Simulation summary

[harmonic transition-state theory on rev-vdW-DF2] reaction Ir(EtCp)(chd)* → Ir(EtCp)* + chd* on Ir(111) precovered with 7.4 O per nm², 1.61 nm² cell, chd: 1,3-cyclohexadiene (remark: this method missed its lab check on clean surfaces' barriers; any barrier to entering the layer is left out; DFT didn't follow the whole path; may be too fast, as any rise to the separated fragments isn't counted): log10 γ (reaction probability per gas-phase collision with the surface, no blocking by the layer, 300 °C) = -6.1
[harmonic transition-state theory on RPBE//rev-vdW-DF2] adsorbed HCOOH → adsorbed COOH + adsorbed H on Ru(10-15) bearing 2.4 Me-amd ligands per nm², 1.69 nm² cell, Me-amd: N,N'-dimethylacetamidinate (remark: any barrier to entering the layer is left out; no saddle, as the path falls straight to the products): log10 γ (reaction probability per gas-phase collision with the surface, no blocking by the layer, 300 °C) = -8.5
[harmonic transition-state theory on r2SCAN+rVV10//rev-vdW-DF2] surface reaction Mo(CH2CHCH2)4(ads) → Mo(CH2CHCH2)3(ads) + CH2CHCH2(ads) on Mo(110) at an initial CH2CHCH2 coverage of 2.9 nm⁻², in-plane cell area 1.75 nm² (remark: the same calculation in rev-vdW-DF2 missed its lab check on clean surfaces' barriers; the layer rearranges into a higher form than its reference, and a lower one may exist; the search may have missed a lower arrangement of the layer; any barrier to entering the layer is left out; no saddle, and the path may rise further; may be too fast, as any rise to the separated fragments isn't counted): log10 γ (reaction probability per gas-phase collision with the surface, no blocking by the layer, 300 °C) = 0.0